Calculated properties

[HISS] A15 Mo3Sn, -3% isotropic strain within the (001) plane: minimum optical phonon frequency ω_min at the Γ point (imaginary modes negative) = 108.4 cm⁻¹